DFT results

crystal & case & functional & remark & harmonic ΔG$_{ads}$ at 200 °C, 10 Pa [eV] & harmonic ΔG$_{ads}$ at 300 °C, 10 Pa [eV] & harmonic ΔG$_{ads}$ at 400 °C, 10 Pa [eV] \\
\hline
atomic Cl adsorbed on Al-terminated D023-ZrAl3(110) & - & r²SCAN+rVV10//rev-vdW-DF2 & the same calculation in rev-vdW-DF2 missed its lab check on binding energies & -3.18 & -2.98 & -2.78 \\
AlH2(iPr-amd) adsorbed on Al/Cu-terminated η2-CuAl(001) (axes b < c < a) & iPr-amd: N,N'-diisopropylacetamidinate & rev-vdW-DF2 & this method missed its lab check on binding energies & -0.59 & -0.27 & 0.05 \\
RuCl3 adsorbed on Al/Ru-terminated RuAl(110) & - & optB88-vdW//rev-vdW-DF2 & the same calculation in rev-vdW-DF2 missed its lab check on binding energies; some starts fell apart, so it may be short-lived & -3.35 & -3.05 & -2.76 \\
AlI adsorbed on the (100) facet of NiAl with Al as the terminating layer & - & optB88-vdW//rev-vdW-DF2 & the same calculation in rev-vdW-DF2 missed its lab check on binding energies & -1.50 & -1.25 & -1.01 \\
NiI2 adsorbed on Al-terminated Ni2Al3(10-11) & - & optB88-vdW//rev-vdW-DF2 & the same calculation in rev-vdW-DF2 missed its lab check on binding energies & -4.25 & -3.98 & -3.71 \\
CO on Rh(100) & - & r²SCAN+rVV10//rev-vdW-DF2 & the same calculation in rev-vdW-DF2 missed its lab check on binding energies & -1.18 & -0.95 & -0.72 \\
CHCCHCHCHO on Pt(111) & - & RPBE//rev-vdW-DF2 & the same calculation in rev-vdW-DF2 missed its lab check on binding energies & 0.14 & 0.46 & 0.79 \\